When Ir4ZnSn7 (Amm2, orthorhombic) (middle dopant–dopant configuration) is calculated with r²SCAN, the shortest distance between the two Zn atoms is 4.457 Å.